First-principles data

monoclinic ZrO2, nearest-neighbor Mg_{Zr}–Ta_{Zr} pair, charge 0, spin 1/2, about C1 symmetry, nucleus: Zr with 7 O at 2.03 to 2.27 Å, 2.2 Å from the atom with the most spin
functional: r2SCAN on HSE06 geometries
remark: this charge is never the stable one; the isotropic part lacks core polarization; in a test radical the isotropic part was over 25% off the all-electron value
Zr-91 spin-dipolar hyperfine constant A_dip (A∥ = A_iso + 2A_dip): 0.59 MHz